DFT results

Y3Cu4Ge2Si2 [Immm] / r²SCAN / elastic constant C11: 213 GPa / elastic constant C12: 71.2 GPa / elastic constant C13: 54.0 GPa / elastic constant C22: 193 GPa / elastic constant C23: 50.7 GPa / elastic constant C33: 224 GPa